[HSE06] cubic Pt₂SiGe₃ (space group Pn-3m, No. 224): density of states within about 0.4 eV of the Fermi energy = 0.297 states/eV per atom, maximum zone-centre phonon frequency ω_max of the modelled cell = 285.3 cm-1, energy of mixing ΔE_mix (reference states: PtSi₂ and PtGe₂, both in space group Fm-3m) = 27.12 meV atom⁻¹
[r²SCAN] trigonal HgBiSb (space group P3m1, No. 156): density of states within about 0.4 eV of the Fermi energy = 0.283 states/eV per atom, maximum zone-centre phonon frequency ω_max of the modelled cell = 132.3 cm-1, energy of mixing ΔE_mix (reference states: HgSb₂ and HgBi₂, both in space group P-3m1) = -0.990 meV atom⁻¹